Calculations on Pt3Ta (No. 11) with r2SCAN meta-GGA yield a density of 20.40 g cm⁻³, a formation energy with respect to competing phases of -91 meV/atom, an E_coh per atom of 7.02 eV per atom and a DOS at the Fermi level of 0.32 per eV per atom.

Calculations on Mg2PdSr (No. 63) with r2SCAN meta-GGA yield a density of 3.97 g cm⁻³, a formation energy with respect to competing phases of -16 meV/atom, an E_coh per atom of 2.77 eV per atom and a DOS at the Fermi level of 0.60 per eV per atom.

Calculations on ClGeI (No. 59) with rev-vdW-DF2 yield a density of 4.18 g cm⁻³.

Calculations on HLaSn (No. 129) with r2SCAN meta-GGA yield a density of 5.91 g cm⁻³, an E_coh per atom of 3.71 eV per atom and a DOS at the Fermi level of 0.656 per eV per atom.

With r2SCAN+rVV10, we obtain for Cl2Hg3 (No. 12) a density of 8.45 g cm⁻³, a formation energy with respect to competing phases of 22 meV/atom and an E_coh per atom of 1.54 eV per atom.

With r2SCAN meta-GGA, we obtain for KBCH6 (No. 160) a density of 1.06 g cm⁻³ and an E_coh per atom of 3.52 eV per atom.

With r2SCAN meta-GGA, we obtain for LiMgVO4 (Cmcm) a density of 3.24 g cm⁻³, a formation energy with respect to competing phases of -5 meV/atom and an E_coh per atom of 5.50 eV per atom.

With r2SCAN+D4, we obtain for CuIMo3Te3 (No. 2) a density of 7.36 g cm⁻³ and a formation energy with respect to competing phases of 53 meV/atom.

With r2SCAN meta-GGA, we obtain for GaHfRh (No. 189) a density of 11.73 g cm⁻³, a formation energy with respect to competing phases of -18 meV/atom, an E_coh per atom of 5.75 eV per atom and a DOS at the Fermi level of 0.60 per eV per atom.

Calculations on Al3CdSr2 (No. 166) with r2SCAN meta-GGA yield a density of 4.17 g cm⁻³, a formation energy with respect to competing phases of 47 meV/atom, an E_coh per atom of 2.85 eV per atom and a DOS at the Fermi level of 0.49 per eV per atom.

With DFT (PBEsol), we obtain for YPtH3 (Pm-3m) a density of 9.49 g cm⁻³ and a DOS at the Fermi level of 0.282 per eV per atom.

Calculations on CaLiPd2Sb2 (No. 164) with r2SCAN meta-GGA yield a density of 6.66 g cm⁻³, a formation energy with respect to competing phases of 10 meV/atom, an E_coh per atom of 3.63 eV per atom and a DOS at the Fermi level of 0.45 per eV per atom.